| Crystal | Case | Theory | Remark | Result |
|---|---|---|---|---|
| first transition state in the aqueous cleavage of the Si-O bond of Si(OH)F2-OH by F⁻ | 3 further explicit waters, etchant at 1 mol/L, associative path; at this point: Si-F forms | B3LYP-D4/C-PCM | - | Si(central)–O(leaving) bond length 1.621 angstrom; magnitude of the imaginary vibrational frequency 110 cm⁻¹; silicon–fluorine separation along the forming bond 2.325 angstrom; angle of the bond being formed to the leaving-group bond 84 degrees |
| the gas-phase dissociative ionization e⁻ + Si(OH)(OMe)2 → Si(OH)(OMe) + OCH3⁺ (rearranged) + 2 e⁻ | - | PBE0-D3(BJ)//ωB97X-D3(BJ) | not checked against measurements | reaction threshold energy from thermochemistry at 0 K 10.15 eV |
| the gas-phase ion-pair formation e⁻ + Nb(NtBu)Cl2 → Nb(NtBu)Cl⁺ + Cl⁻ + e⁻ | - | ωB97M-V//ωB97X-D3(BJ) | not checked against measurements | reaction threshold energy from thermochemistry at 0 K 8.19 eV |
| the gas-phase dissociative electron attachment e⁻ + ZnEt(NEtMe) → Zn(NEtMe) + C2H5⁻ | - | r²SCAN-D4//ωB97X-D3(BJ) | not checked against measurements | reaction threshold energy from thermochemistry at 0 K 3.20 eV |
| molecular H2 at an interstitial site in a-In-Ga-O (In:Ga atomic ratio 2:1) | mean over sites beside voids, Fermi level at the conduction band minimum, against H2 gas | HISS | a learned potential made the glass; not checked against measurements | formation energy of intact H2 in charge state 0 0.27 eV |
| In2O3 in the amorphous state | O atom (bonded to 4 In; 2.96 Å from the defect) at an O vacancy (charge 0; the missing O was bonded to 3 In; nearest metals In at 1.7 Å, In at 2.1 Å, In at 2.3 Å, In at 3.3 Å and In at 4.0 Å) | r2SCAN meta-GGA | not checked against measurements; a learned potential made the glass; the structure isn't a minimum in HSE06; it may ionize in a larger cell; with the core hole its sign may differ | O 1s binding energy shift in the initial-state approximation, relative to the O mean in the pristine film 0.34 eV; initial-state O 1s core-level binding energy shift relative to the same atom in the defect-free structure 0.37 eV |
| single Hf adatom on the Ta(110) surface | - | r²SCAN+rVV10 | - | nearest-neighbor Ta distance at the lowest-energy site 2.69 angstrom; adsorption height at the most stable site, measured from the clean surface's topmost atom 2.01 angstrom; Bader charge at the lowest-energy site 0.34 e; magnitude of the adatom's Hirshfeld magnetic moment (spin only) at the lowest-energy site 0.00 Bohr magnetons |
| α-quartz SiO2 | Vac_{O} defect, charge +1, spin 1/2, about C1 symmetry, nucleus: O with 2 Si at 1.61 to 1.62 Å, 1.62 Å from the atom with the most spin, the 2nd highest in isotropic coupling's size of 3 such | r²SCAN on HSE06 geometries | this charge is never the stable one; in a test radical the isotropic part was over 25% off the all-electron value | ¹⁷O isotropic hyperfine coupling constant -91.4 MHz; anisotropic ¹⁷O hyperfine coupling constant b (A∥ = a + 2b) -7.28 MHz |